At the GGA-PBEsol level, PdCoPt2 in P4/mmm, tetragonal shows a DOS within ~0.2 eV of E_F of 1.476 states/eV per atom, an average electron speed at the Fermi level of 3.015 10⁵ m/s, a spin polarisation near the Fermi level of -43.70 %, a largest local magnetic moment (spin contribution) of 1.933 μB, a magnetocrystalline anisotropy energy E_MCA (positive favors an easy axis) of 0.673 meV atom⁻¹ and a magnetocrystalline anisotropy constant K (K > 0 for an easy axis) of 7.748 MJ/m³.
At the DFT-LDA level, NpRu2 in Fd-3m, cubic shows a DOS within ~0.2 eV of E_F of 2.508 states/eV per atom, a spin polarisation near the Fermi level of 48.70 % and a largest local magnetic moment (spin contribution) of 2.850 μB.
At the DFT-LDA level, PdSn in P6/mmm (remark: doubtful) shows a DOS within ~0.2 eV of E_F of 0.561 states/eV per atom.
At the HSE level, Pt8Li in I4/mmm, tetragonal shows a DOS within ~0.2 eV of E_F of 0.612 states/eV per atom.
According to GGA-PBEsol, Ti2Bi in I4/mmm (at 8 GPa) has a DOS within ~0.2 eV of E_F of 1.063 states/eV per atom.
At the r²SCAN+rVV10 level, Ba2TiSnS6 in P4mm, tetragonal (-0.8% isotropic strain within the (001) plane) shows a DOS within ~0.2 eV of E_F of 0.178 states/eV per atom.
At the rSCAN level, Ca2Cu5Al2 in P4/mmm (remark: doubtful) shows a DOS within ~0.2 eV of E_F of 0.477 states/eV per atom.
According to r²SCAN+D3(BJ), 1T-niobium(IV) sulfide (+2% strain along the [11-20] axis, no transverse cell relaxation) has a DOS within ~0.2 eV of E_F of 0.628 states/eV per atom, an average electron speed at the Fermi level of 4.397 10⁵ m/s, an elastic strain energy of 3.575 meV atom⁻¹ and a σ_uniaxial (tensile > 0) of 3.127 GPa.
At the GGA-PBEsol level, UMn2Sn2 in I4/mmm, tetragonal (remark: not the ground state; doubtful: the average over energy may be far from the value at the Fermi level itself, and can even change the other way) shows a DOS within ~0.2 eV of E_F of 1.828 states/eV per atom.
At the MS2 level, YbScRh2Te2 in P-4m2 (+0.5% biaxial strain in the (001) plane) shows a DOS within ~0.2 eV of E_F of 0.564 states/eV per atom.
At the HSE level, Sr3C in Cmme (at 2 GPa) shows a DOS within ~0.2 eV of E_F of 0.695 states/eV per atom.
According to r²SCAN+rVV10, Ag5Pt4Ni in Pmmm has a DOS within ~0.2 eV of E_F of 0.558 states/eV per atom, a spin polarisation near the Fermi level of -23.59 % and a largest local magnetic moment (spin contribution) of 0.964 μB.
At the OFR2 level, Co2AgAl3 in P3m1, trigonal (with the lattice vectors of Co2CuAl3) shows a DOS within ~0.2 eV of E_F of 0.592 states/eV per atom, a spin polarisation near the Fermi level of -43.81 % and a largest local magnetic moment (spin contribution) of 1.805 μB.
At the GGA-PBEsol level, Mg2Au5P2 in P4/mmm, tetragonal shows a DOS within ~0.2 eV of E_F of 0.229 states/eV per atom.
According to GGA-PBEsol, Sr2Ag2TiSe5 in C2/m has a DOS within ~0.2 eV of E_F of 0.122 states/eV per atom.
At the DFT-LDA level, TiMn2S6 in C2/m, monoclinic (at 1 gigapascals) shows a DOS within ~0.2 eV of E_F of 0.398 states/eV per atom, a spin polarisation near the Fermi level of -24.19 % and a largest local magnetic moment (spin contribution) of 2.591 μB.
At the GGA-PBEsol level, ZrFePb2O6 in Fm-3m, cubic shows a DOS within ~0.2 eV of E_F of 0.360 states/eV per atom, a spin polarisation near the Fermi level of -100 % and a largest local magnetic moment (spin contribution) of 1.601 μB.
According to vdW-DF-cx, Pb3HgTe4 in P4/mmm, tetragonal (at 6 gigapascals) (remark: doubtful: the average over energy may be far from the value at the Fermi level itself, and can even change the other way) has a DOS within ~0.2 eV of E_F of 0.261 states/eV per atom.
According to r²SCAN, SnTa2Se4 in C2/m, monoclinic has a DOS within ~0.2 eV of E_F of 0.389 states/eV per atom.
At the r²SCAN level, Pb5Sn3 in P4/mmm, tetragonal (remark: doubtful) shows a DOS within ~0.2 eV of E_F of 0.397 states/eV per atom.
At the HSE level, CoNiAs in P4/nmm, tetragonal (remark: doubtful: the cells may be in different spin or electronic states, so their differences needn't come from the stated change) shows a DOS within ~0.2 eV of E_F of 0.217 states/eV per atom.
At the LDA (VWN) level, Cr7Ru in I4/mmm, tetragonal (remark: doubtful: a missing or small moment may come from starting with too little spin, or none) shows a DOS within ~0.2 eV of E_F of 1.307 states/eV per atom and a largest local magnetic moment (spin contribution) of 0.000 μB.
According to HSE12s, Ti5Ru3 in P4/mmm, tetragonal (biaxially strained by +2.4% in the (100) plane, cell otherwise fixed) has a DOS within ~0.2 eV of E_F of 0.604 states/eV per atom.
According to DFT-LDA, CaAgCl6 in R-3m, rhombohedral (with the lattice vectors of BaAgCl6) has a DOS within ~0.2 eV of E_F of 0.358 states/eV per atom.
According to GGA-PBEsol, CaNi2Sb2 in I4/mmm, tetragonal has a DOS within ~0.2 eV of E_F of 0.475 states/eV per atom.
According to WC, Co2GaGe in Fm-3m, cubic has a DOS within ~0.2 eV of E_F of 0.400 states/eV per atom, an average electron speed at the Fermi level of 4.647 10⁵ m/s, a spin polarisation near the Fermi level of 32.77 % and a largest local magnetic moment (spin contribution) of 0.612 μB.
At the DFT-LDA level, NbVRu3Pb2 in R3m, rhombohedral shows a DOS within ~0.2 eV of E_F of 0.189 states/eV per atom.
According to GGA-PBEsol, Sn2CdHgSe4 in P2/m, monoclinic has a DOS within ~0.2 eV of E_F of 0.197 states/eV per atom.
At the AM05 level, NaCl-type mercury(II) sulfide shows a DOS within ~0.2 eV of E_F of 0.430 states/eV per atom, an average electron speed at the Fermi level of 5.258 10⁵ m/s and an energy difference ΔE with respect to the R3m phase of 66.24 meV atom⁻¹.
At the HISS level, Al in Fm-3m (+3.38% shear strain between [001] and [110]) shows a DOS within ~0.2 eV of E_F of 0.320 states/eV per atom and an average electron speed at the Fermi level of 16.79 10⁵ m/s.
At the SOGGA level, W3Co2Al3 in P-62m, hexagonal shows a DOS within ~0.2 eV of E_F of 0.638 states/eV per atom.
According to mBEEF, TiNi4Cu5 in P4/mmm, tetragonal (remark: doubtful: a missing or small moment may come from starting with too little spin, or none) has a DOS within ~0.2 eV of E_F of 1.125 states/eV per atom.